Simulation summary

We ran transition-state theory on HSE06-D3(BJ)//r2SCAN+rVV10 on the reaction O-H* + MoCl5 → O-MoCl4* + HCl at a full inhibitor layer of butyltrihydroxysilane (bound by Si(nBu)(OH)3 + H* → SiC4H11O2* + H2O; 2.8 per nm²) on amorphous SiO2 with 4.1×10¹⁴ OH/cm² (1.45 nm² cell, gas at 10 Pa) (remark: not checked against measurements; one patch of a glass that a learned potential made; the slab has a lower form; with estimated vibrations) and found that its lg(r_net / s⁻¹) per site, competing pathways excluded, T = 250 °C is -6.4, its lg(r_net / s⁻¹) per site, competing pathways excluded, T = 400 °C is -5.1 and its lg(r_net / s⁻¹) per site, competing pathways excluded, T = 550 °C is -4.2.